DFT results

[r2SCAN] LaPtCu2Ga2 in Cmmm, no. 65: shortest Cu–Ga bond length = 2.49 Å, shortest Pt–Ga bond length = 2.62 Å, shortest La–Ga bond length = 3.16 Å
[r2SCAN] Na5CuF8 in Cmmm: shortest Cu–F bond length = 1.89 Å, shortest Na–F bond length = 2.19 Å
[r2SCAN+rVV10] K3Sc2PaSe6 in C2/m, no. 12: shortest Sc–Se bond length = 2.77 Å, shortest Pa–Se bond length = 2.87 Å, shortest K–Se bond length = 3.19 Å
[r2SCAN+rVV10] Ga2TeSeS in Cc: shortest Ga–S bond length = 2.33 Å, shortest Ga–Se bond length = 2.34 Å, shortest Ga–Te bond length = 2.60 Å
[r2SCAN] La2Pd4AuSb3 in P-4m2, no. 115: shortest Pd–Sb bond length = 2.57 Å, shortest Pd–Au bond length = 2.66 Å, shortest La–Sb bond length = 3.47 Å
[r2SCAN] NbCuZnIn in Pmmm, no. 47: shortest Cu–In bond length = 2.80 Å, shortest Nb–Zn bond length = 2.80 Å
[r2SCAN+rVV10] ordered K0.5Na0.5GaI2 in P2/m, no. 10: shortest Ga–I bond length = 3.25 Å, shortest Na–I bond length = 3.28 Å, shortest K–I bond length = 3.40 Å
[r2SCAN] Cr2FeIr6 in Fmmm: shortest Cr–Ir bond length = 2.63 Å, shortest Fe–Ir bond length = 2.64 Å
[r2SCAN] YbGe(PO4)2 in C2/c: shortest P–O bond length = 1.51 Å, shortest Ge–O bond length = 1.83 Å, shortest Yb–O bond length = 2.47 Å
[r2SCAN] Sc2MgRh4In in P4/mmm: shortest Mg–Rh bond length = 2.74 Å, shortest Sc–Rh bond length = 2.74 Å, shortest Rh–In bond length = 2.76 Å
[r2SCAN+rVV10] Cl in Cmce: Cl–Cl nearest-neighbor distance = 2.02 Å
[r2SCAN+rVV10] FrUTe2 in P63/mmc: shortest U–Te bond length = 3.20 Å, shortest Fr–Te bond length = 3.86 Å
[r2SCAN+U] SrMnNpO5 in P-1, no. 2: shortest Mn–O bond length = 1.99 Å, shortest Np–O bond length = 2.01 Å, shortest Sr–O bond length = 2.52 Å
[r2SCAN] gadolinium tungstate (Gd2W3O12) in C2/c, no. 15: shortest W–O bond length = 1.75 Å, shortest Gd–O bond length = 2.33 Å
[r2SCAN+rVV10] PdTeI in P42/mmc: shortest Pd–Te bond length = 2.61 Å, shortest Pd–I bond length = 2.74 Å
[r2SCAN+rVV10] AlSiPS in P3m1, no. 156: shortest Si–P bond length = 2.28 Å, shortest Al–S bond length = 2.29 Å
[r2SCAN] In3Al13S21 in Cm: shortest Al–S bond length = 2.17 Å, shortest In–S bond length = 2.96 Å
[r2SCAN] V4MoFe3 in Pmmm, no. 47: shortest V–Fe bond length = 2.54 Å, shortest V–Mo bond length = 2.57 Å
[r2SCAN] Ti8Pt3Ag in P4/mmm, no. 123: shortest Ti–Pt bond length = 2.72 Å, Ti–Ti nearest-neighbor distance = 2.77 Å, shortest Ti–Ag bond length = 2.87 Å
[r2SCAN] MgIn3Sn in P21/c: shortest Mg–Sn bond length = 2.98 Å, In–In nearest-neighbor distance = 3.03 Å
[r2SCAN] Na2Cu3Ge4O12 in P-1, no. 2: shortest Ge–O bond length = 1.72 Å, shortest Cu–O bond length = 1.92 Å, shortest Na–O bond length = 2.29 Å
[r2SCAN] BaMg2V2O8 in R-3: shortest V–O bond length = 1.66 Å, shortest Mg–O bond length = 2.07 Å, shortest Ba–O bond length = 2.95 Å
[r2SCAN] ZrNi6Ge6 in P6/mmm, no. 191: shortest Ni–Ge bond length = 2.43 Å, Ge–Ge nearest-neighbor distance = 2.47 Å, shortest Zr–Ge bond length = 2.64 Å
[r2SCAN] TiCoNiSn in F-43m, no. 216: shortest Co–Sn bond length = 2.63 Å, shortest Ti–Co bond length = 2.63 Å, shortest Ti–Ni bond length = 2.63 Å
[r2SCAN] V5Al4 in I4/mmm, no. 139: V–V nearest-neighbor distance = 2.57 Å, shortest V–Al bond length = 2.61 Å
[r2SCAN] SrAg3In6 in P21/m: shortest Ag–In bond length = 2.85 Å, In–In nearest-neighbor distance = 3.00 Å, shortest Sr–In bond length = 3.41 Å
[r2SCAN+U] Ba2LaNpO6 in P21/c, no. 14: shortest Np–O bond length = 2.14 Å, shortest La–O bond length = 2.41 Å, shortest Ba–O bond length = 2.66 Å
[r2SCAN+rVV10] HgAsP in C2, no. 5: P–P nearest-neighbor distance = 2.25 Å, shortest As–P bond length = 2.37 Å, Hg–Hg nearest-neighbor distance = 2.79 Å
[r2SCAN] Mg2Ag3Zn2 in C2/m, no. 12: Zn–Zn nearest-neighbor distance = 2.56 Å, shortest Ag–Zn bond length = 2.63 Å, shortest Mg–Ag bond length = 2.81 Å
[r2SCAN] ScRu3Al2 in Cmmm: shortest Ru–Al bond length = 2.57 Å, shortest Sc–Ru bond length = 2.65 Å
[r2SCAN] La2RhSn4 in Amm2, no. 38: shortest Rh–Sn bond length = 2.58 Å, Sn–Sn nearest-neighbor distance = 2.95 Å, shortest La–Sn bond length = 3.32 Å
[r2SCAN+rVV10] KNaYCl5 in C2/c, no. 15: shortest Na–Cl bond length = 2.60 Å, shortest Y–Cl bond length = 2.61 Å, shortest K–Cl bond length = 3.05 Å